Calculated properties

When neutral Cu in an interstitial position in Ba1 Fe1 O8 S2 (P-3) (36 atoms per supercell) is calculated with PBEsol, the net spin moment of the cell is 11 μB and the largest spin moment on one atom is 3.244 μB.